Simulation summary

Formula; Space group; System; Functional; Remark; Result
B2 YAu; -; r2SCAN structure; hybrid DFT (HSE06); -; Fermi velocity averaged over the Fermi surface 8.65 ×10⁵ m/s
gas-phase dissociative ionization e⁻ + Nb(NtBu)F2 → NbF2⁺ + NtBu + 2 e⁻; -; -; r2SCAN-D4//ωB97X-D3(BJ); not checked against measurements; Eth (thermochemical, 0 K) 13.39 eV
body-centered cubic quicksilver; -; r2SCAN structure; PBEsol + Boltzmann transport with a constant mean free path; "not checked against measurements; the lattice has imaginary phonons at 295 K in one or more functionals"; "orbital magnetoresistance with the field perpendicular to the current (three-axis average, field × mean free path = 100 T nm) 0.88 %; orbital magnetoresistance with the field perpendicular to the current (three-axis average, field × mean free path = 1000 T nm) 38 %; longitudinal orbital MR ratio [ρ(B) − ρ(0)]/ρ(0) at Bℓ = 100 T nm, three-axis mean 0.39 %; longitudinal orbital MR ratio [ρ(B) − ρ(0)]/ρ(0) at Bℓ = 1000 T nm, three-axis mean 15 %"
Si0.5Ge0.5(100)-(2×1), with one Cl on each dimer atom; -; "etch step (*Si)GeCl3 + HCl(g) → *SiH + GeCl4(g) (HCl breaking the last Ge-Si back bond; once the site has reacted with 2 Cl2), at a site where one Ge atom starts bonded to Cl at 2.17, Cl at 2.17, Cl at 2.17, Si at 2.52 Å, 1.22 nm² cell"; RPBE//r2SCAN+rVV10; "r2SCAN+rVV10 missed its lab check on barriers; a barrierless path may exist; a higher saddle may lie on the way; includes the strain of a crowded layer; one random arrangement of the alloy; the saddle covers only a later part of the step; the saddle covers only part of the step"; activation energy of the reverse reaction, measured from the adsorbed products 2.47 eV
bilayer of GaSe-type In2SSe (S-In-In-Se from the bottom) on InSe in AbbA CaaC stacking; -; sites lettered from the bottom, anions in capitals, strained to a common lattice; rev-vdW-DF2 with spin-orbit coupling; not checked against measurements; "VBM energy at 0.15 of the way from Γ to K, with the vacuum level above the slab set to zero -5.798 eV; contribution of layer 1 from the bottom to the valence band maximum 57 %; contribution of layer 2 from the bottom to the valence band maximum 43 %; conduction band edge at Γ with respect to the vacuum level above the slab -4.820 eV; fraction of the CBM state localized on layer 1 from the bottom 31 %; fraction of the CBM state localized on layer 2 from the bottom 69 %"
4H-SiC; P63mc; B on Si's site next to interstitial C, 4H polytype, charge +1, Cs symmetry, local vibrational mode: the 4th highest of 5, mostly of atoms other than the defect's C and B, in a phonon gap; DFT (r2SCAN); -; "fraction of the mode's kinetic energy on one C atom 1.47 Å from the defect C atom 0.30; fraction of the mode's kinetic energy on one C atom 1.48 Å from the defect C atom 0.26; fraction of the mode's kinetic energy on a C atom 1.57 Å from the defect's B atom (larger fraction of 2 such atoms) 0.03; mode KE fraction on one C at 1.57 Å from defect B (lower of 2 values) 0.02"
gas-phase dissociative electron attachment e⁻ + Ir(allyl)(CO)2 → Ir(CO)2⁻ + allyl; -; -; B2GP-PLYP-D3(BJ)//ωB97X-D3(BJ); not checked against measurements; Eth (thermochemical, 0 K) 1.29 eV
non-crystalline HfO2 with 6.7 surface OH groups per square nanometer; -; "reaction [C4H9O3P]H* + MoO2Cl2 → [C4H9O3P]MoOCl2(OH)* at a full inhibitor layer of butylphosphonic acid (bound by BuPO3H2 + OH* → PC4H10O3* + H2O; 3.3 per nm²), less one molecule per cell,, 1.19 nm² cell"; optB88-vdW//r2SCAN+rVV10; "not checked against measurements; one patch of a glass that a learned potential made"; "ETS relative to the separated reactants 0.31 eV; energy barrier with respect to the adsorbed state 1.38 eV; energy of the adsorbed products relative to the separated reactants -0.89 eV"